DFT results

formula  symmetry  case  method  remark  result
ZrVWSi6  Fmm2  -  PBEsol  -  bulk modulus 177 GPa
In4PAsSb2  R3m  -  GAM  -  elastic constant C44 20.13 GPa; Poisson's ratio (Hill average) 0.249; Vickers hardness (empirical estimate) 3.292 GPa; longitudinal speed of sound in a polycrystal 3.607 km/s; transverse speed of sound in a polycrystal 2.084 km/s; elastic Debye temperature 213.8 K
Sn3S2SeTe3  R3  -  HSE06  doubtful: it includes the strain energy of another functional's geometry  energy of formation -0.13 eV per atom
CsNCO  R3m  -  SevenNet-0 (machine-learned potential)  -  lowest optical phonon at the zone centre (negative if imaginary) 82.09 cm⁻¹
KRbH2F4  I422  -  PBEsol  -  volume 14.5 Å³ per atom
AgGaSe2O8  C2/m  -  MS2  -  calculated band gap 1.47 eV
K2NaYI6  R3  -  PBEsol  -  static permittivity 7.3
Ba2ZnAu  P3m1  -  PBEsol  doubtful  mean Fermi velocity 2.269 10⁵ m/s
Zr3In  P63/mmc  -  HSE06  without LO-TO splitting  top optical phonon 208 cm⁻¹
Sc2SnSe2S2  Cm  -  PBEsol  -  volume 24.1 Å³ per atom
MgZnSn2Se3Te  Cm  -  PBEsol  doubtful  static permittivity 43.7
SnTiS2Se2  P3m1  at p = 2 GPa  rVV10  -  volume 22.3 Å³ per atom
ordered Ca0.25Sr0.75S  P4/mmm  -  LDA  -  elastic constant C13 20.22 GPa; elastic constant C33 141.7 GPa; elastic constant C44 27.98 GPa; Poisson's ratio (Hill average) 0.239; longitudinal speed of sound in a polycrystal 5.564 km/s; transverse speed of sound in a polycrystal 3.259 km/s
Na2InPb  F-43m  -  PET-OMAD-S (machine-learned potential)  -  elastic constant C11 22.20 GPa; elastic constant C12 24.39 GPa; elastic constant C44 8.68 GPa
HfMgB4  P6/mmm  SL with (m, n) = (1, 1)  r2SCAN  -  volume 9.8 Å³ per atom
BaCaZn  P4/mmm  -  OFR2  doubtful: it includes the strain energy of another functional's geometry  energy of formation -0.11 eV per atom
L12 Ni3Ge  -  -4.5% biaxial strain parallel to (111)  LDA  -  volume 10.0 Å³ per atom
Ti4W  R-3m  -  r2SCAN  without LO-TO splitting  top optical phonon 253 cm⁻¹
Ta4Mo  R-3m  -  SevenNet-l3i5 (machine-learned potential)  without LO-TO splitting  top optical phonon 166 cm⁻¹
Mo3Ru  P4/mmm  -  PBEsol  -  density of states within about 0.2 eV of the Fermi level 1.162 states/eV per atom; mean Fermi velocity 3.543 10⁵ m/s; shear modulus (Hill average) 104.5 GPa; Young's modulus (Hill average) 279.6 GPa; elastic constant C11 415.0 GPa; elastic constant C12 231.2 GPa
Ta2MoIr  Fm-3m  -  r2SCAN+SOC  -  density of states within about 0.2 eV of the Fermi level 0.641 states/eV per atom; mean Fermi velocity 4.043 10⁵ m/s
Li2CdSnBr6  R3  -  r2SCAN  -  energy of formation -1.34 eV per atom
V2NiCu  P4/mmm  -  MACE-MPA-0 (machine-learned potential)  -  elastic constant C44 106.8 GPa; Poisson's ratio (Hill average) 0.344; longitudinal speed of sound in a polycrystal 5.529 km/s; transverse speed of sound in a polycrystal 2.700 km/s; elastic Debye temperature 389.3 K
Ba3Lu2S6  I4/mmm  -  r2SCAN+D3(BJ)  -  static permittivity 21.1
RbCa2O6At  R-3  -  PBEsol  -  volume 16.6 Å³ per atom
Pb3CdTe4  C2/m  -  AM05  doubtful: it includes the strain energy of another functional's geometry  energy of formation -0.34 eV per atom
Sr4GeSe5  I4  fixed Ca4GeSe5 cell  HSE06  -  calculated smallest direct gap 2.817 eV
NbSn3S8  P-3m1  at p = 0.5 GPa  HISS  -  calculated band gap 0.00 eV
ScInW2N6  Pm  -3% biaxial strain in the (100) plane, other dimensions held  r2SCAN  without LO-TO splitting  top optical phonon 1015 cm⁻¹
ordered Mg0.75Zn0.25Se  Amm2  -2% biaxial strain parallel to (010)  HSE06  -  calculated band gap 3.23 eV
Ta4Rh4Ga2BiSb  I-4  -  B3LYP  -  elastic constant C33 233.6 GPa; elastic constant C44 76.78 GPa; Poisson's ratio (Hill average) 0.320; longitudinal speed of sound in a polycrystal 4.692 km/s; transverse speed of sound in a polycrystal 2.415 km/s; elastic Debye temperature 300.0 K
Bi2Se5  C2/m  -  r2SCAN+D3(BJ)  -  density of states within about 0.2 eV of the Fermi level 0.068 states/eV per atom